Computed values

When GaZn2CuS4 (Cm) is calculated with the study of doping limits (r2SCAN, against HSE06's band edges), the E_CBM − E_pin for n-type doping is 0.53 eV, the p-type Fermi level limit above Ev is 0.09 eV and the min(n-type doping limit below CBM, p-type doping limit above VBM) is 0.09 eV.
When ScSbTe3 (R3m) is calculated with the study of doping limits (r2SCAN+rVV10, against HSE06's band edges), the E_CBM − E_pin for n-type doping is 0.72 eV and the p-type Fermi level limit above Ev is -0.57 eV.
When GaInZnO4 (R3m) is calculated with the study of doping limits (r2SCAN, against HSE06's band edges), the E_CBM − E_pin for n-type doping is -0.40 eV and the p-type Fermi level limit above Ev is 2.03 eV.
We ran the study of doping limits (r2SCAN, against HSE06's band edges) on chalcopyrite AgGaS2 (I-42d) and found that its E_CBM − E_pin for n-type doping is 0.614 eV and its p-type Fermi level limit above Ev is -0.15 eV.
We ran the study of doping limits (r2SCAN+rVV10, against HSE06's band edges) on ScIn3S6 (R3) and found that its E_CBM − E_pin for n-type doping is -0.10 eV and its p-type Fermi level limit above Ev is 0.77 eV.
When orthorhombic In2Ba2O5 is calculated with the study of doping limits (r2SCAN, against HSE06's band edges), the E_CBM − E_pin for n-type doping is -0.32 eV and the p-type Fermi level limit above Ev is 0.23 eV.
We ran the study of doping limits (r2SCAN, against HSE06's band edges) on LiMgAs (F-43m) and found that its E_CBM − E_pin for n-type doping is -0.079 eV and its p-type Fermi level limit above Ev is 0.16 eV.
We ran the study of doping limits (r2SCAN, against HSE06's band edges) on Au2CaSr4O8 (I4/mmm) and found that its E_CBM − E_pin for n-type doping is 1.276 eV and its p-type Fermi level limit above Ev is 1.11 eV.